DFT results

formula  method  remark  shortest interatomic distance to Ni at the top of the lowest hopping barrier [Å]  z$_{TS}$ − z$_{top}$(clean) for the lowest-barrier hop [Å]  net Bader charge at the saddle point of the lowest-energy hopping path [e]  Hirshfeld spin moment (absolute value) of the diffusing adatom at the top of the lowest hopping barrier [Bohr magnetons]
single Co adatom on Cu(100) covered by one pseudomorphic Ni layer  PBEsol  the added element's arrangement is assumed  2.12  1.44  0.19  2.16
silicon adatom on nickel (111)  RPBE  -  2.18  1.66  0.48  0.10